{"formula": "Br3 P1 Sc2", "sg": "P4/mmm", "case": "neutral H interstitial, 24-atom cell, from the pure elements", "xc": "DFT-PBE", "defect formation energy [eV]": -0.94}
{"formula": "B1 ZrN", "xc": "DFT-r2SCAN", "a-axis lattice constant [Å]": 4.586, "ρ_calc [g/cc]": 7.246, "avg. NN distance r_NN [Å]": 2.293, "smallest interatomic separation [Å]": 2.293, "measured": "a = 4.577 Å (fcc), density = 7.09 g/cm³ (cubic, 298 K)"}
{"formula": "C1 In2 Te1", "sg": "R3m", "xc": "DFT-PBE", "remark": "doubtful", "modulus of rigidity (Hill average) [GPa]": 20.11, "isotropic Young's modulus in the Voigt–Reuss–Hill (VRH) scheme [GPa]": 52.68, "stiffness matrix element C11 [GPa]": 98.42, "stiffness matrix element C12 [GPa]": 34.48, "stiffness matrix element C13 [GPa]": 19.48, "stiffness matrix element C33 [GPa]": 77.74}
{"formula": "Nb1 Pt2 Si3", "sg": "Pmc21", "case": "Ge dopant on a Si site (next to 1 Nb, 5 Pt and 2 Si), 1 in 12", "xc": "DFT-PBE", "remark": "doubtful: it includes the strain energy of another functional's geometry", "substitution energy [eV]": 0.49}
{"formula": "Co2 Ni1 Si6", "sg": "Immm", "xc": "DFT-PBEsol", "density of states within about 0.2 eV of the Fermi energy [states/eV per atom]": 0.243}
{"formula": "MgPbO2", "sg": "P4/nmm", "case": "(100) surface, 8.0 Å film", "xc": "DFT-PBE", "CBM depth below vacuum [eV]": 3.97}
{"formula": "B20 RuGe", "sg": "P213", "case": "(001) surface, 9.8 Å film", "xc": "TPSS", "E_vac − E_F [eV]": 4.51}
{"formula": "face-centered cubic Ru", "case": "substitutional Au, 1 in 27", "xc": "DFT-PBEsol", "density of states within about 0.4 eV of the Fermi energy [states/eV per atom]": 1.050}
{"formula": "Bi2 Br1 Cl1 S2", "sg": "Pmn21", "xc": "GW (G₀W₀@PBE)", "calculated band-gap energy [eV]": 2.57}
{"formula": "Cl6 Cs1 K1 Sn1", "sg": "F-43m", "case": "(110) slab, 14.9 Å film", "xc": "WC", "calculated minimum direct energy gap [eV]": 2.576}
{"formula": "InAlSb2", "sg": "R3m", "case": "(11-20) surface, 6.8 Å film", "xc": "PBE+D3", "remark": "doubtful: it includes the strain energy of another functional's geometry", "surface energy per unit area [J m⁻²]": 0.59}
{"formula": "As1 In2 P1", "sg": "I-42d", "xc": "HSE06@PBE", "calculated minimum direct energy gap [eV]": 0.813}
{"formula": "WTi3O8", "sg": "Cmmm", "case": "neutral O vacancy (site 3 of 3), 24-atom cell", "xc": "DFT-PBEsol", "mean outward NN displacement Δr around the defect [Å]": -0.101, "largest host-atom relaxation distance [Å]": 0.405}
{"formula": "CsCl-type CaHg", "sg": "Pm-3m", "case": "Ga dopant on a Hg site, 1 in 16", "xc": "DFT-r2SCAN", "density of states within about 0.4 eV of the Fermi energy [states/eV per atom]": 0.562}
{"formula": "Mo1 N4 Nb2 Ti1", "sg": "P-6m2", "case": "neutral Nb monovacancy, 32-atom cell, from the pure elements", "xc": "DFT-PBE", "defect formation energy [eV]": 1.97}
{"formula": "B2 Ga2 In1 P5", "sg": "I-4m2", "xc": "DFT-PBEsol", "frequency of the lowest Γ-point optical mode (negative values denote imaginary frequencies) [cm⁻¹]": 66.63}
{"formula": "Hg1 I4 Li2", "sg": "P-42m", "case": "neutral I monovacancy, 28-atom cell, from the pure elements", "xc": "DFT-PBE", "defect formation energy [eV]": 1.87}
{"formula": "AlInO3", "sg": "P63/mmc", "case": "(10-10) surface, 11.3 Å film", "xc": "DFT-PBEsol", "surface energy per unit area [J m⁻²]": 1.08}
{"formula": "Al1 B3 N4", "sg": "Cm", "xc": "PET-MAD-S 1.6+D3(BJ) (machine-learned potential)", "mean atomic volume [Å³ per atom]": 7.0}
{"formula": "Hg6 Sc1 Zr1", "sg": "P-6m2", "xc": "DFT-r2SCAN", "ΔE_f [eV/atom]": -0.20}
{"formula": "C1 La1 Li3 Se1", "sg": "P3m1", "xc": "RPBE", "calculated band-gap energy [eV]": 1.68}
{"formula": "B2 Co1 W2", "sg": "Immm", "case": "(100) slab, 4.7 Å film", "xc": "DFT-PBEsol", "surface energy per unit area [J m⁻²]": 4.54}
{"formula": "Mg3ZnS2O2", "sg": "Cmmm", "xc": "DFT-PBEsol", "modulus of rigidity (Hill average) [GPa]": 62.89, "isotropic Young's modulus in the Voigt–Reuss–Hill (VRH) scheme [GPa]": 155.1, "highest zone-center phonon frequency of the computed cell [cm⁻¹]": 489.8, "Hill-averaged Poisson ratio": 0.234, "polycrystalline P-wave velocity [km s⁻¹]": 7.141, "isotropic aggregate V_S [km s⁻¹]": 4.211}
{"formula": "TiSiO4", "sg": "I-4", "case": "neutral Li interstitial, 24-atom cell, from the pure elements", "xc": "DFT-PBE", "defect formation energy [eV]": -0.02}
{"formula": "InBP2", "sg": "R3m", "case": "neutral B-on-P antisite (4-fold site), 28-atom cell", "xc": "DFT-r2SCAN", "largest host-atom relaxation distance [Å]": 0.251}
{"formula": "B2 NiAl", "sg": "Pm-3m", "case": "(110) surface, 8.1 Å film", "xc": "DFT-PBE", "surface energy per unit area [J m⁻²]": 1.71}
{"formula": "Cs1 Fe1 S2", "sg": "Imm2", "xc": "DFT-PBE", "largest atomic spin magnetic moment [μ_B]": 2.688}
{"formula": "Hf2 Si4 Ti1 Zr1", "sg": "Pm", "case": "neutral Si monovacancy (site 1 of 4), 32-atom cell, from the pure elements", "xc": "DFT-PBE", "remark": "doubtful: it includes the strain energy of another functional's geometry", "defect formation energy [eV]": 2.62}
{"formula": "Al2 As3 Ga1", "sg": "Imm2", "case": "(010) slab, 18.1 Å film", "xc": "PBE+D4", "E_vac − E_VBM [eV]": 5.04}
{"formula": "O2 Sn1", "sg": "Pbca", "case": "(010) slab, 9.7 Å film", "xc": "DFT-r2SCAN", "CBM depth below vacuum [eV]": 6.30, "measured": "O2 Sn1 (P42/mnm): electron affinity = 4.8 eV"}
{"formula": "As4 Cd1 Ge2 Mg1", "sg": "I-4", "xc": "PET-OMat-S (machine-learned potential)", "isotropic aggregate V_S [km s⁻¹]": 2.355, "θ_D^el [K]": 263.9}
{"formula": "Ca1 Cd4 P4 Sr1", "sg": "C2/m", "case": "neutral P monovacancy (next to 2 Ca, 4 Cd and 1 Sr), 30-atom cell", "xc": "DFT-r2SCAN", "mean outward NN displacement Δr around the defect [Å]": -0.073, "largest host-atom relaxation distance [Å]": 0.358}